DFT results

We ran HSE on Au2ZnSiS4 [I-4] and found that its computed smallest direct gap is 1.752 eV.
When Na2HgTe2 [P21/m] is calculated with AM05 (remark: doubtful: it includes the strain energy of another functional's geometry), the energy of formation is -0.45 eV per atom.